amorphous MoO3 with 4.1 OH per nm² (a model of molybdenum's native oxide), reaction [C4H9O3P]H* + MoO2Cl2 → [C4H9O3P]MoO2Cl* + HCl at a full inhibitor layer of butylphosphonic acid (bound by BuPO3H2 + OH* → PC4H10O3* + H2O; 3.4 per nm²), less one molecule per cell,, 1.46 nm² cell, gas at 10 Pa | transition-state theory on r²SCAN+rVV10 (remark: not checked against measurements; a structure isn't fully relaxed; from a constrained structure, not a true saddle; one patch of a glass that a learned potential made; the reference layer relaxed to a lower form; with estimated vibrations) | log10 A (s⁻¹), reaction from the adsorbed state, 400 °C 13.2 | log10 of the first-order rate constant for reaction of the adsorbed species, in s⁻¹, at 400 °C 8.3
the gas-phase dissociative ionization e⁻ + InClBr2 → InClBr⁺ + Br + 2 e⁻ | B2GP-PLYP-D3(BJ)//ωB97X-D3(BJ) (remark: not checked against measurements) | thermodynamic energy threshold E$_{thr}$ at 0 K 11.09 eV
clean c-TaN(100) with a distorted structure, surface Ta atom (bonded to 5 N, and to C of the adsorbate; 0.7 Å below the adsorbate-free surface's top heavy atom) beside intact adsorbed SiMe3(NHSiMe3), θ = 0.65 nm⁻² | r²SCAN+rVV10 (remark: the thin slab distorts; the surface is metastable, as it has a lower form; at best metastable, as a reacted form is lower) | shortest Ta–N bond length 2.16 Å | longest Ta–N bond length 2.29 Å | surface–adsorbate Ta–C bond length 2.75 Å
a-InGaZnO$_{4}$, O atom (bonded to 1 In, 1 Ga and 1 Zn; 3.11 Å from the defect) at an O vacancy holding one H (charge +1; as H on metal; the missing O was bonded to 3 In and 1 Zn; nearest metals Zn at 1.8 Å, In at 2.2 Å, In at 2.3 Å, In at 2.5 Å and Zn at 3.0 Å) | HSE06 on r²SCAN geometries (remark: such values missed their lab check; a learned potential made the glass) | C_Q (e²qQ/h) of ¹⁷O 4.12 MHz
isolated neutral Br–Cd diatomic system, head-on impact, CM-frame energies, lowest electronic state obtained | scalar-relativistic CCSD(T) (remark: not checked against measurements) | distance of closest approach at 1000 eV 0.662 Å | distance of closest approach at 3000 eV 0.4694 Å
β-gallium oxide (C2/m, no. 12), $\mathrm{V_{Ga}}$, Ga site type: 4 × O at mean 1.84 Å, spin polarization 2 μB at q = -1 and 1 μB at q = -2, metastable minimum used for q = -1 | r²SCAN + one-dimensional multiphonon theory with HSE06 coupling (remark: one charge is never the lowest (negative U); the host also self-traps holes; from an extrapolated curve; near or past the s-wave limit, so it only shows fast capture; depends on where the coupling is taken; such values missed their lab check badly, and real capture can be far faster) | σ$_{p}$ (direct multiphonon, 300 K, q = -2) 1.3e-13 cm²
amorphous 3:1:2 indium-gallium-zinc oxide, O atom (neighbours Ga at 1.93 Å (which has 5 O), In at 2.13 Å (6 O), In at 2.16 Å (6 O), Zn at 2.31 Å (5 O)), pristine, quenched model 1, 1 eV broadening, energies calibrated against the measured ZnO peak | r²SCAN with a full core hole (remark: not checked against measurements; a learned potential made the glass) | O K-edge absorption intensity at the top of peak 1 of 3 (as a cross section) 0.98 Mb | σ$_{abs}$ at O K-edge peak 2 of 3 0.87 Mb | O K-edge XANES intensity at the top of peak 3 of 3 (as a cross section) 0.87 Mb
a-In$_{2}$O$_{3}$, In atom (neighbours O at 2.11, 2.13, 2.16 and 2.22 Å; H at 1.83 Å; nearest metal In at 3.19 Å; 1.83 Å from the defect) at interstitial H (charge -1; as H on metal; nearest metals In at 1.8 Å, In at 2.2 Å, In at 2.8 Å, In at 3.4 Å and In at 3.5 Å) | LAK ΔSCF on r²SCAN geometries (remark: not checked against measurements; a learned potential made the glass; usually not the lowest form at this charge; without the cell's charged background, about 0.2 eV higher per unit of positive charge) | In 3d XPS binding energy shift vs. the mean over In atoms in the defect-free film -0.07 eV
isolated slab with 6 metal-atom layers built from bulk ferroelectric Pca21 Hf$_{0.5}$Zr$_{0.5}$O$_{2}$ in the (100) orientation, polar axis c, Hf and Zr in alternate planes, 1×2 cell, bare, doped with 1 Ti for Hf per 51 Å² cell, dopants in the second cation layer at the face with the lower vacuum level before doping | r²SCAN+rVV10 (remark: not checked against measurements) | ΔE$_{sol}$ (host + rutile TiO$_{2}$ → doped host + monoclinic HfO$_{2}$) -0.003 eV per Ti | dopant-induced change in the vacuum energy difference across the slab (surface with higher E$_{vac}$ before doping minus the opposite surface) -0.04 eV
sinoite (disilicon dinitride oxide), $\mathrm{V_{Si}}$-$\mathrm{O_{N}}$ associate, charge state -1 | r²SCAN | Si Bader charge (one atom, 1.2 Å from the defect center) 3.13 e | O Bader charge (one atom, 1.6 Å from the defect center) -1.61 e | N QTAIM charge (single atom, 1.8 Å from the defect centre, lower-valued of 2 site types there) -2.27 e | net Bader charge of one nitrogen atom located 1.8 Å from the center of the defect, for the higher-valued of 2 kinds of site there -1.47 e | O Bader charge (one atom, 2.5 Å from the defect center) -1.62 e | N Bader charge (one atom, 2.7 Å from the defect center) -2.26 e
amorphous Si$_{3}$N$_{4}$ with surface densities of 4.3 NH$_{2}$ and 4.3 NH per nm², reaction PhSH → SPh* + H* (by S-H scission, opening one of the surface's Si-N bonds; PhSH = benzenethiol), 10 Pa gas pressure, 1.16 nm² cell | transition-state theory on ωB97M-V//r²SCAN+rVV10 (remark: r2SCAN+rVV10 missed its lab check on sticking probabilities; a lower path may exist; its edge-sharing tetrahedra may be unusually reactive; one patch of a glass that a learned potential made; the product can fall back, so it assumes a further step that takes 1 s; the slab has a lower form; with estimated vibrations) | log10 of the net rate per site in s⁻¹ at 150 °C, ignoring competing reactions -7.1 | log10 of the net rate per site in s⁻¹ at 250 °C, ignoring competing reactions -8.5 | log10 of the net rate per site in s⁻¹ at 350 °C, ignoring competing reactions -9.4 | log10 of the net rate per site in s⁻¹ at 450 °C, ignoring competing reactions -10.0
(100) facet of TiN, N/Ti-terminated, with adsorbed CH$_{3}$C, slab cell with a surface area of 1.07 nm² | r²SCAN+rVV10//rev-vdW-DF2 (remark: not checked against measurements) | E$_{form}$ per adsorbate (mean, 0.9 nm⁻², reference states CH$_{4}$(g), H$_{2}$(g)) 3.13 eV | E$_{form}$ per adsorbate (mean, 1.9 nm⁻², reference states CH$_{4}$(g), H$_{2}$(g)) 3.13 eV | E$_{form}$ per adsorbate (mean, 3.7 nm⁻², reference states CH$_{4}$(g), H$_{2}$(g)) 3.12 eV | E$_{form}$ per adsorbate (mean, 4.7 nm⁻², reference states CH$_{4}$(g), H$_{2}$(g)) 3.15 eV | E$_{form}$ per adsorbate (mean, 5.6 nm⁻², reference states CH$_{4}$(g), H$_{2}$(g)) 3.16 eV | E$_{form}$ per adsorbate (mean, 6.5 nm⁻², reference states CH$_{4}$(g), H$_{2}$(g)) 3.19 eV
amorphous In-Ga oxide (In:Ga = 3:1), O atom (bonded to 4 In; 2.34 Å from the defect) at an O vacancy (charge +2; the missing O was bonded to 4 In; nearest metals In at 2.4 Å, In at 2.5 Å, In at 2.6 Å, In at 3.1 Å and In at 3.2 Å) | r²SCAN (remark: not checked against measurements; a learned potential made the glass; includes a lasting rearrangement of the glass; without the cell's charged background, about 0.2 eV higher per unit of positive charge; with the core hole its sign may differ) | initial-state O 1s binding energy relative to the average for oxygen in the defect-free film 0.25 eV | change in the atom's initial-state O 1s binding energy on introducing the defect 0.26 eV
amorphous SiO2 with 1.4 free OH per nm², one impact of a neutral 25 eV Ar atom, incident along the normal, on a line that passes 1.52 Å from O 3.6 Å below the top and 1.12 Å from O 6.3 Å below the top, slab at 0 K | r²SCAN molecular dynamics (remark: not checked against measurements; one trajectory, not a mean; a learned potential made the glass) | final count N$_{broken}$ of broken slab bonds 0.00
the aqueous cleavage of the Si-Br bond of SiH2(SiH3)-Br (a cluster model of silicon after a halogen's etch) by F⁻, 3 further explicit waters, etchant at 1 mol/L, associative path | LC-ωPBE-D3(BJ)/SMD//B3LYP-D4 (remark: this method missed its lab check; the change with temperature is unreliable; rough, as its top isn't a saddle) | log₁₀(k$_{TST}$/s⁻¹) per bond (80 °C, [etchant] = 1 M) 6.5
tantalum hemicarbide (Ta$_{2}$C) (P$\bar{3}$m1, no. 164), Si diffusing by the vacancy mechanism, Ta sublattice, paired with V_Ta, rich limits at the elemental references or the onset of spontaneous vacancy formation, other compounds not considered | r²SCAN (remark: this method missed its lab check; diffusion in real samples may be far faster) | Q with thermal equilibrium vacancies (Ta-rich limit) 8.04 eV | Q with thermal equilibrium vacancies (C-rich limit) 6.94 eV